| Crystal | Space group | Case | Theory | Result |
|---|---|---|---|---|
| Sr2ZrNbO6 | P4/mmm, no. 123 | - | DFT (r2SCAN) | near-Fermi-level density of states (DOS, window half-width ≈ 0.2 eV) 0.217 states/eV per atom |
| W3Ag | P2/m, no. 10 | - | DFT (r2SCAN) | near-Fermi-level density of states (DOS, window half-width ≈ 0.2 eV) 0.673 states/eV per atom |
| PTaC2 | P63mc, no. 186 | - | LAK | near-Fermi-level density of states (DOS, window half-width ≈ 0.2 eV) 0.582 states/eV per atom |
| CoZnTe2 | P-3m1, no. 164 | [11-20] axis strained by +1.5%, remaining dimensions unchanged | AM05 | near-Fermi-level density of states (DOS, window half-width ≈ 0.2 eV) 0.690 states/eV per atom; average v_F 4.446 10⁵ m/s; strain energy per atom 1.644 meV/atom; uniaxial stress σ (positive in tension) 1.890 GPa |
| A15 Nb3Ge | Pm-3n | - | rev-vdW-DF2 | near-Fermi-level density of states (DOS, window half-width ≈ 0.2 eV) 1.405 states/eV per atom |
| CuZnH4 | Cmmm, no. 65 | - | DFT (PBE) | near-Fermi-level density of states (DOS, window half-width ≈ 0.2 eV) 0.190 states/eV per atom |
| GaAlNAs | P3m1, no. 156 | [1-100] axis strained by +4.5%, remaining dimensions unchanged | DFT (PBEsol) | near-Fermi-level density of states (DOS, window half-width ≈ 0.2 eV) 0.134 states/eV per atom; uniaxial stress σ (positive in tension) 4.635 GPa |
| PtNi3Ge2Si2 | Pm, no. 6 | - | DFT (PBE) | near-Fermi-level density of states (DOS, window half-width ≈ 0.2 eV) 0.341 states/eV per atom |